* La/Al co-substituted Sr4Ti3O10 (Ruddlesden-Popper phase, 2 La replacing Sr and 2 Al replacing Ti in 2 f.u.), lowest arrangement found, stress-free, space group P1, the ideal Ruddlesden-Popper cell's axes a ≤ b, single domain at 0 K and fixed strain: DFT (LDA) (remark: the same calculation in r2SCAN+rVV10 missed its lab check; functionals disagree on whether it's polar; the cell is polar, so this may be a frozen ferroelectric's response; its symmetry isn't settled) effective dielectric constant along the b axis over a ±1 MV/cm field range 47.9, field-induced polarization at 1 MV/cm along the b axis, for the stiffer field polarity 4.15 μC/cm2, energy-storage density W at E = 1 MV/cm (E ∥ b, stiffer polarity) 2.05 J/cm³, P(1 MV/cm) − P(0) along the softer sense of b 4.16 μC/cm2, ESD at 1 MV/cm along b (softer bias polarity) 2.06 J/cm³
* Ba- and O-deficient BaTiO3 perovskite (1 V_Ba and 1 V_O in 8 formula units), lowest-energy configuration found, relaxed at zero stress, space group Cm, pseudocubic axes a ≤ b ≤ c, single domain, clamped, 0 K: DFT (LDA) (remark: the same calculation in r2SCAN+rVV10 missed its lab check; seems to include a switch that may be irreversible; the cell is polar, so this may be a frozen ferroelectric's response) effective dielectric constant along the b axis over a ±1 MV/cm field range 178, field-induced polarization at 1 MV/cm along the b axis, for the stiffer field polarity 7.05 μC/cm2, energy-storage density W at E = 1 MV/cm (E ∥ b, stiffer polarity) 3.03 J/cm³, P(1 MV/cm) − P(0) along the softer sense of b 24.27 μC/cm2, ESD at 1 MV/cm along b (softer bias polarity) 11.25 J/cm³
* rutile TiO2 with 2 Y for Ti and 1 O vacancy in 8 formula units, lowest arrangement found, (101) film clamped to the lattice of IrO2, space group P1, the ideal rutile cell's axes, single domain at 0 K and fixed strain: r²SCAN+rVV10 with PBEsol's Born charges and ε∞ (remark: this method missed its lab check; the rutile cell is partly reconstructed; the cell is polar, so this may be a frozen ferroelectric's response; undoped rutile TiO2 comes out much too soft) out-of-plane dielectric constant between fields of ±1 MV/cm 45.7, induced polarization along the film normal at E = 1 MV/cm (stiffer bias polarity) 3.90 μC/cm2, out-of-plane energy storage density at 1 MV/cm (stiffer polarity) 1.94 J/cm³
* BaTiO3 crystallized in a perovskite lattice, (001) film at +1% biaxial strain, space group Amm2, pseudocubic axes a ≤ b, single domain at 0 K and fixed strain: r²SCAN+rVV10 with PBEsol's Born charges and ε∞ (remark: this method missed its lab check; the cell is polar, so this may be a frozen ferroelectric's response) out-of-plane dielectric constant between fields of ±1 MV/cm 183, induced out-of-plane polarisation at a field of 1 MV/cm 16.12 μC/cm2, stored energy density at an out-of-plane field of 1 MV/cm 4.82 J/cm³
* perovskite-phase SrTiO3 with Ga occupying 1 of the Ti sites and F occupying 1 of the O sites in 4 formula units, lowest-energy config. found, stress = 0, SG Pm, pseudocubic a ≤ b ≤ c, single domain, 0 K, const. strain: DFT (LDA) (remark: the same calculation in r2SCAN+rVV10 missed its lab check; the cell is polar, so this may be a frozen ferroelectric's response; omits the quantum motion that keeps real SrTiO3 non-polar) large-signal permittivity along a over ±1 MV/cm 64.7, P(1 MV/cm) − P(0) along a in the stiffer sense 5.54 μC/cm2, energy storage density (ESD) at 1 MV/cm in the stiffer of the ±a directions 2.69 J/cm³, dielectric polarisation induced along a by a 1 MV cm⁻¹ field in the higher-permittivity sense 5.73 μC/cm2, stored energy density at 1 MV/cm along a (softer field polarity) 2.81 J/cm³
* rock-salt MgO with 2 Be for Mg in 16 formula units, one quasi-random cell, stress-free, space group Cm, pseudocubic axes a ≤ b ≤ c, single domain at 0 K and fixed strain: DFT-PBEsol (remark: not checked against measurements; r2SCAN+rVV10 misses the rise in permittivity seen in real (Be,Mg)O films) secant permittivity along c between ±1 MV/cm 10.9, induced polarization at 1 MV/cm in the stiffer direction along the c axis 0.87 μC/cm2, capacitive energy density on charging to 1 MV/cm along +c or −c, whichever is dielectrically stiffer 0.44 J/cm³, induced polarization P_ind at E = 1 MV/cm (along c, softer polarity) 0.88 μC/cm2, dielectric energy storage density at 1 MV/cm along the more polarizable of the +c and −c directions 0.44 J/cm³
* rutile-type TiO2–SiO2 superlattice with (100) interfaces, 2 and 2 cation planes in turn, stress-free, space group Pmn21, the ideal rutile cell's axes, single domain at 0 K and fixed strain: DFT (LDA) (remark: the same calculation in r2SCAN+rVV10 missed its lab check; undoped rutile TiO2 comes out much too soft) k value normal to the layers between fields of ±1 MV/cm 21.0, out-of-plane polarisation induced by a field of 1 MV/cm 1.77 μC/cm2, energy storage density at 1 MV/cm perpendicular to the layers 0.89 J/cm³
* rutile TiO2, stress-free, space group P42/mnm, the ideal rutile cell's axes a ≤ b, single domain at 0 K and fixed strain: DFT (LDA) (remark: the same calculation in r2SCAN+rVV10 missed its lab check; undoped rutile TiO2 comes out much too soft) secant permittivity along c between ±1 MV/cm 272, P_ind along c (E = 1 MV/cm) 24.02 μC/cm2, volumetric capacitive energy density at 1 MV cm⁻¹ along c 10.91 J/cm³